Computed values

compound & space group & theory & lowest optical phonon at the zone centre (negative if imaginary) [cm⁻¹] \\
\hline
Ca2PdO4 & Cmmm & LDA & 129.0 \\